Calculations on MoW2H3 [Cmcm] with GGA-PBEsol yield a heat of formation of 0.0 eV atom⁻¹.

With RPA@r²SCAN, we obtain for RuIr3 [P-6m2] (remark: doubtful: it includes the strain energy of another functional's geometry) a heat of formation of 0.0 eV atom⁻¹.

With r²SCAN, we obtain for Ga5N2P2As [Imm2] a heat of formation of -0.3 eV atom⁻¹.

Calculations on LiCa2AgCl6 [R3] with GGA-PBEsol yield a heat of formation of -1.9 eV atom⁻¹.

With GGA-PBEsol, we obtain for AgIn2S3I [Cm] a heat of formation of -0.5 eV atom⁻¹.

Calculations on Hf3Ti3MoW2Cu3 [Imm2] with GGA-PBEsol yield a heat of formation of 0.0 eV atom⁻¹.

With PET-OMat-S (machine-learned potential), we obtain for Ta3NbW2Mo2 [Pmm2] a heat of formation of -0.1 eV atom⁻¹.

With r²SCAN+D3(BJ), we obtain for Sr2MgAs2 [Cmc2_1] (remark: doubtful: it includes the strain energy of another functional's geometry) a heat of formation of -1.3 eV atom⁻¹.

Calculations on Mg2Cu3Zn3 [Amm2] with PET-MAD-S 1.6 (machine-learned potential) yield a heat of formation of -0.1 eV atom⁻¹.

Calculations on SbAlF6 [R-3] with PET-MAD-S 1.6+D3(BJ) (machine-learned potential) yield a heat of formation of -3.1 eV atom⁻¹.

Calculations on CaRuZn2 [P4/mmm] with optB88-vdW yield a heat of formation of -0.1 eV atom⁻¹.

Calculations on ordered Hf0.5Ti1.5Ge [Fmm2] with HSE yield a heat of formation of -0.6 eV atom⁻¹.